Computed values

Al8GeO14(100) surface (Pmc21, orthorhombic) was studied in G0W0 from r²SCAN, with the vacuum from r²SCAN (remark: a learned potential puts a cut that couldn't be used 0.81 J/m² lower), where its one-shot GW electron affinity at the most stable facet equals 2.85 eV and its IP (G0W0, most stable surface) equals 8.36 eV.

Within r²SCAN, Ca2FeN2 (C2/m, monoclinic) is found to have a calculated direct gap E_g^dir of 0.91 eV.

Mo3N2 (Immm) was studied in r²SCAN, where its magnetic moment per atom equals 0.00 μB per atom.

TeSe2 (R-3m, rhombohedral) was studied in r²SCAN+D4, where its average volume per atom equals 28.3 Å^3/atom.

Within HSE06, TiSn3O8 (Immm) is found to have a calculated band gap E_g of 3.83 eV.

Within r²SCAN, Rh5Pt2 (I4/mmm, tetragonal) is found to have a bulk modulus B_0 of 281 GPa.

CaNbO4 (P21/c) was studied in HSE06, where its calculated band gap E_g equals 3.85 eV.

Fe5SiB2 (I4/mcm, tetragonal) (u: 6.6, j: 1.0, double counting: fixed, kelvin: 600) was studied in r²SCAN+DMFT at 600 K with U = 6.6 eV, J = 1 eV and a fixed double counting, where its magnetic-ion share of the DMFT DOS at the gap edge where that share is smaller (0 if gapless or if a wide band sets the gap) equals 0.00 %.

Within r²SCAN, Ti4AlC3(10-10) surface (P63/mmc, hexagonal) is found to have a surface energy σ of 2.15 J m⁻².

Within HSEsol, CrAl15Sb12As4 (R3m, rhombohedral) is found to have a theoretical density of 4.23 g/cc and a ΔE vs. competing phases of 72 meV/atom.

ordered Mg0.8Hg0.2S(100) surface (Cmc21, orthorhombic) was studied in band alignment in G0W0 (on r²SCAN's bands), where its IP (G0W0, most stable surface) equals 7.69 eV and its electron affinity χ at the G_0W_0 level equals 3.69 eV.

Within r²SCAN, BaAg2S2 (P-3m1, trigonal) is found to have a theoretical density of 5.75 g/cc, a ΔE vs. competing phases of 19 meV/atom and a cohesive energy of 3.79 eV/atom.

NaRhSe2(10-12) surface (P-3m1, trigonal) was studied in r²SCAN+rVV10, where its surface energy σ equals 0.75 J m⁻².

Within r²SCAN, La3Zn4Ga4(001) surface (Immm, orthorhombic) is found to have a surface energy σ of 1.09 J m⁻².

Within r²SCAN, YFe5B2 (P4/mmm, tetragonal) (remark: the magnetic order is undecided) is found to have a magnetic moment per atom of 0.33 μB per atom.

Within HSE06, tetragonal zirconium oxide sulfide (P4/nmm, tetragonal) is found to have a calculated direct gap E_g^dir of 1.63 eV.

Within r²SCAN, LiBa3Ru2O9(021) surface (Cmcm, orthorhombic) is found to have a surface energy σ of 0.77 J m⁻².

Within r²SCAN, ZrOsGe (P-62m) is found to have a theoretical density of 11.79 g/cc, a ΔE vs. competing phases of 21 meV/atom, a cohesive energy of 6.55 eV/atom and a density of states at the Fermi energy of 0.45 per eV per atom.

The (111) surface of Na3Au2Pb (Fmm2) was studied in r²SCAN, where its surface energy σ equals 0.41 J m⁻².

Within PBEsol, Bi11NiF36 (C2, monoclinic) is found to have an average volume per atom of 12.9 Å^3/atom.

Within PBEsol, Zr2VAl3(11-20) surface (R-3m, rhombohedral) is found to have a surface energy σ of 2.00 J m⁻².

Within r²SCAN, CrFe11Si4 (R-3m, rhombohedral) is found to have a magnetic moment per atom of 0.00 μB per atom.

Neutral Va_Se in Bi2In2Se5 (P-3m1, trigonal) was studied in r²SCAN+rVV10, where its ΔM_tot per vacancy equals 0.00 μ_B.

Within r²SCAN, Pb16Zn4Ti4Nb7SbO48 (Cm, monoclinic) is found to have a magnetic moment per atom of 0.00 μB per atom.